First-principles data

Br₅I₃V₄ (Cm, #8); DFT-LDA (remark: not the ground state); magnetic moment 1.00 μB/atom